Calculated properties

* Ti8ON7 in Fm-3m, (311) surface, ending in Ti (out of 3 Ti) over Ti and, on the other side, ending in 2 Ti (out of 3 Ti) over 4 N: r2SCAN surface energy averaged over both terminations 2.46 J/m2, average isotropic surface stress (positive = tensile) 1.1 N/m
* La₁₁V₄O₂₆ in P-1, (001)-oriented surface, terminated by O over La and O and, on the other side, terminated by O over O and LaVO: r2SCAN surface energy averaged over both terminations 0.74 J/m2, average isotropic surface stress (positive = tensile) 0.2 N/m
* MgZr₂Ti in P4/mmm, (101)-oriented surface, terminated by Zr over Mg and, on the other side, terminated by Ti over Zr: r2SCAN surface energy averaged over both terminations 1.66 J/m2, average isotropic surface stress (positive = tensile) 1.6 N/m
* NiAs-type AuSn, (0001)-oriented surface, terminated by Sn over Au and, on the other side, terminated by Au over Sn: r2SCAN surface energy averaged over both terminations 0.92 J/m2, average isotropic surface stress (positive = tensile) 1.4 N/m
* cubic antiperovskite Mn₃AgN, (110)-oriented surface, terminated by MnAgN over 2 Mn and, on the other side, terminated by 2 Mn over MnAgN: r2SCAN surface energy averaged over both terminations 1.75 J/m2, average isotropic surface stress (positive = tensile) 0.8 N/m
* Ti₃Ni₄Zn in R-3m, (01-12)-oriented surface, terminated by a half layer of Ni over Ni and 2 Ti and, on the other side, terminated by a half layer of Ni over TiZn: r2SCAN surface energy averaged over both terminations 2.17 J/m2, average isotropic surface stress (positive = tensile) 2.2 N/m
* A-site-ordered perovskite CCTO, (110)-oriented surface, terminated by 2 O over O: r2SCAN surface energy averaged over both terminations 1.25 J/m2, position of filled surface states above the valence band edge 0.29 eV, empty surface state depth below E_C 0.30 eV, average isotropic surface stress (positive = tensile) 1.5 N/m
* gallium vanadate in I-4, (112)-oriented surface, terminated by O over 2 O and, on the other side, terminated by O over GaV: r2SCAN surface energy averaged over both terminations 0.70 J/m2, position of filled surface states above the valence band edge 0.57 eV, average isotropic surface stress (positive = tensile) -0.2 N/m
* Sr₂Cu₂ZnO₂S₂ in I4/mmm, (001)-oriented surface, terminated by a half layer of S over 2 Cu and, on the other side, terminated by a half layer of S over Sr: r2SCAN surface energy averaged over both terminations 0.95 J/m2, position of filled surface states above the valence band edge 0.19 eV, empty surface state depth below E_C 0.33 eV, average isotropic surface stress (positive = tensile) -0.5 N/m
* Ca₄PdGa₃ in Pmm2, (010)-oriented surface, terminated by Ca₂Ga₂ over Ca₂PdGa and, on the other side, terminated by Ca₂PdGa over Ca₂Ga₂: r2SCAN surface energy averaged over both terminations 0.92 J/m2, average isotropic surface stress (positive = tensile) 0.4 N/m
* Y₁₁In₆Ge₄ in I4/mmm, (001)-oriented surface, terminated by Ge over YIn₄ and, on the other side, terminated by 4 Y over Y₄In₄Ge₄: r2SCAN surface energy averaged over both terminations 1.18 J/m2, average isotropic surface stress (positive = tensile) 1.2 N/m
* low-temperature covellite (cupric sulfide), (001)-oriented surface, terminated by CuS over Cu and, on the other side, terminated by Cu over S: r2SCAN surface energy averaged over both terminations 0.46 J/m2, average isotropic surface stress (positive = tensile) -0.3 N/m
* SrHfGe₂O₇ in C2, (11-1)-oriented surface, terminated by O over O, Ge (out of GeO) and Sr and, on the other side, terminated by O (out of GeO) over GeO: r2SCAN surface energy averaged over both terminations 1.40 J/m2, average isotropic surface stress (positive = tensile) 3.0 N/m
* MnCu₃ in Pm-3m, (100)-oriented surface, terminated by 2 Cu over MnCu and, on the other side, terminated by MnCu over 2 Cu: r2SCAN surface energy averaged over both terminations 1.57 J/m2, average isotropic surface stress (positive = tensile) 1.3 N/m
* Cu₂HgSiTe₂Se₂ in C2, (110)-oriented surface, terminated by a half layer of Hg over Te and, on the other side, terminated by a half layer of Hg over Se: r²SCAN+rVV10 surface energy averaged over both terminations 0.50 J/m2, average isotropic surface stress (positive = tensile) -0.1 N/m
* half-Heusler ErPtBi, (111)-oriented surface, terminated by Bi over Pt and, on the other side, terminated by Er over Pt: r2SCAN surface energy averaged over both terminations 1.35 J/m2, average isotropic surface stress (positive = tensile) 1.2 N/m
* BaMg2O3 in Immm, (001) surface, ending in Mg over O and, on the other side, ending in BaO over Mg: r2SCAN surface energy averaged over both terminations 0.93 J/m2, position of filled surface states above the valence band edge 0.23 eV, average isotropic surface stress (positive = tensile) 1.9 N/m
* ErAl₂Ge₂ in P-3m1, (10-10)-oriented surface, terminated by Er over AlGe and, on the other side, terminated by AlGe over AlGe: r2SCAN surface energy averaged over both terminations 1.00 J/m2, average isotropic surface stress (positive = tensile) 0.6 N/m
* Ag2Ga2Te3Se in C2, (110) surface, ending in Ag over Te and, on the other side, ending in Te over Ga, Te and Ga: r²SCAN+rVV10 surface energy averaged over both terminations 0.42 J/m2, average isotropic surface stress (positive = tensile) 0.3 N/m
* Hf2ZrAl in P4/mmm, (100) surface, ending in HfZr over HfAl and, on the other side, ending in HfAl over HfZr: r2SCAN surface energy averaged over both terminations 1.93 J/m2, average isotropic surface stress (positive = tensile) 2.2 N/m
* Cu3PSe4 in Pmn21, (100) surface, ending in Cu2Se2 over CuPSe2 and, on the other side, ending in CuPSe2 over Cu2Se2: r2SCAN surface energy averaged over both terminations 0.31 J/m2, average isotropic surface stress (positive = tensile) 0.6 N/m
* TiFe₆Ge₆ in P6/mmm, (10-10)-oriented surface, terminated by 2 Ge over 4 Fe and, on the other side, terminated by TiFe₂Ge₂ over 2 Ge: r2SCAN surface energy averaged over both terminations 1.48 J/m2, average isotropic surface stress (positive = tensile) 1.4 N/m
* PdBe5 in F-43m, (110) surface, ending in 2 Be over PdBe3 and, on the other side, ending in PdBe3 over 2 Be: r2SCAN surface energy averaged over both terminations 2.44 J/m2, average isotropic surface stress (positive = tensile) 1.0 N/m
* Cu₂HgGeTe₃S in Cm, (100)-oriented surface, terminated by 3 Te over S and, on the other side, terminated by Hg over Cu₂Ge: r²SCAN+rVV10 surface energy averaged over both terminations 0.48 J/m2, average isotropic surface stress (positive = tensile) 0.3 N/m